DFT results

With rev-vdW-DF2//r²SCAN+rVV10, we obtain for the reaction MoO2Cl2 → MoO2Cl* + Cl* at a full inhibitor layer of trimethylamine (bound by NMe3 → C3H8N* + ½ H2; 3.3 per nm²), less one molecule per cell, on bare molybdenum(110) (1.54 nm² supercell) (remark: not checked against measurements; its electronic state is in doubt) a reaction energy from the separated reactants to the adsorbed products of -4.47 eV.
With HSE06, we obtain for an interstitial C defect in the near-interface region of a SiO2/4H-SiC(1-100) stack (in SiO2 (amorphous), d = 5.7 Å from interface 1, bonded neighbours 1 O + 1 Si and 1 O + 2 Si in charge states +2 and -2, respectively) (remark: one site in one model; shallow levels aren't counted; includes a wider rearrangement of the stack) a stable charge state q at E_F = E_V (4H-SiC) of 2 e and a q at E_F = E_CBM (4H-SiC) of 0.00 e.
With HISS, we obtain for the point defect Pd_Zn in wurtzite zinc oxide (spin-polarized, total moment 3 μB at charge state +1 and 2 μB at charge state 0) (remark: such values missed their lab check) an E_em for electron capture at q = +1 (vertical, if radiative) of 1.17 eV, a vertical photoionisation energy for electron release from charge state 0 of 2.94 eV, a vertical photoluminescence energy for hole capture at charge 0 of 0.52 eV and a vertical valence-band-to-defect transition energy, initial charge +1 of 2.29 eV.
With HSE06-D3(BJ)//r²SCAN+rVV10, we obtain for the reaction ZrBr* + 3 F* → Zr vacancy + ZrF3Br(g) at a top Zr atom (originally bonded to 6 F) on β-ZrF4 (-111) surface (1.80 nm² surface cell) (remark: not checked against measurements) an energy cost of releasing the etch product from the surface into the gas phase of 2.37 eV.
Calculations on gaseous PH2(iPr) (name: isopropylphosphine) with binary-encounter-Bethe (BEB) theory on Hartree-Fock orbitals with an ωB97M-V threshold (remark: not checked against measurements) yield a total electron impact ionisation cross-section at 70 eV of 12.4 Å², a total electron impact ionisation cross-section at 100 eV of 11.9 Å², a total electron impact ionisation cross-section at 200 eV of 9.16 Å², a total electron impact ionisation cross-section at 500 eV of 5.26 Å² and a total electron impact ionisation cross-section at 1000 eV of 3.16 Å².
With r²SCAN, we obtain for an O atom (bonded to 2 Ga and 1 Zn; 2.88 Å from the defect) at an O vacancy holding one H (charge -1; as H on metal; the missing O was bonded to 4 In; nearest metals In at 1.9 Å, In at 2.0 Å, In at 2.5 Å, In at 2.7 Å and Ga at 3.6 Å) in low-density amorphous InGaZnO4 (5.53 g/cm³) (remark: not checked against measurements; a learned potential made the glass; metals trap two of the electrons, and in HSE06 such forms are almost never as stable as charge +1; includes a lasting rearrangement of the glass; without the cell's charged background, about 0.2 eV higher per unit of positive charge; with the core hole its sign may differ) an initial-state oxygen 1s core-electron binding energy minus its mean value in the film without defects of -0.03 eV and a defect-induced initial-state shift in the O 1s binding energy of the same atom of -0.11 eV.
Calculations on Ru(CH2C(CH)CH2) adsorbed on Ru(10-11) with rev-vdW-DF2 yield a q_Bader(ads) of -0.56 e, a ΔΦ (after minus before adsorption) at one adsorbate per 0.93 nm² of -0.68 eV and a harmonic ν_max of the adsorbate of 3021 1/cm.
With LDA, we obtain for Mg-Ti co-doped wurtzite AlN with 4.17% Mg and 4.17% Ti on the cation sites (zero stress, one Al44Mg2Ti2N48 special quasirandom structure (SQS)) (remark: the same calculation in r2SCAN+rVV10 missed its lab check) an electromechanical coupling coefficient k_t² of 9.2 %.
With PBEsol, we obtain for (Al, F) co-doped rutile TiO2 with 1 Al replacing Ti and 1 F replacing O in 8 formula units (monodomain (001) epilayer, 0% biaxial strain, most stable arrangement identified, sp. gr. Cm, ideal rutile crystal axes a ≤ b, constant-strain conditions at 0 K) (remark: the same calculation in r2SCAN+rVV10 missed its lab check; the cell is polar, so this may be a frozen ferroelectric's response; undoped rutile TiO2 comes out much too soft) a ⟨ε_s⟩ of 112, a static dielectric constant perpendicular to the film of 169, an ε_s along a of 83.8, a static permittivity in the b direction of 83.8 and a total (ionic + electronic) dielectric constant in the c direction of 168.
With ωB97M-V//ωB97X-D3(BJ), we obtain for the gas-phase dissociative ionization e⁻ + Se(OEt)2 → Se(OEt) + OEt⁺ (rearranged) + 2 e⁻ (remark: not checked against measurements) a thermochemical threshold E_th(0 K) of 8.62 eV.
With r²SCAN + T-matrix and Boltzmann transport, we obtain for the point defect Nb_Al in alpha-alumina (charge state -1, 3 unpaired electrons, free-carrier scattering neglected, defect concentration 1 × 10²⁰ cm⁻³) (remark: this method missed its lab check on dopants that give free carriers; the defect's scattering is probably a little low; leaves out scattering by the defect's spin or reorientation) a mean phonon-defect scattering rate τ⁻¹ at a frequency of 2 THz of 1.4 ns⁻¹, a mean phonon-defect scattering rate τ⁻¹ at a frequency of 3 THz of 10 ns⁻¹, a mean phonon-defect scattering rate τ⁻¹ at a frequency of 4 THz of 72 ns⁻¹, a mean phonon-defect scattering rate τ⁻¹ at a frequency of 6 THz of 230 ns⁻¹, a mean phonon-defect scattering rate τ⁻¹ at a frequency of 8 THz of 150 ns⁻¹ and a mean phonon-defect scattering rate τ⁻¹ at a frequency of 12 THz of 160 ns⁻¹.
Calculations on SiH2F2(ads) on Si-terminated MoSi2(112), tetragonal phase with rev-vdW-DF2 yield an adsorbate F–Si bond length of 1.60 Å and an adsorbate Si–H bond length of 1.48 Å.